DFT results

DFT (LDA) run on rhombohedral Al7P6As (R3m, No. 160) finished: bulk modulus K = 87 GPa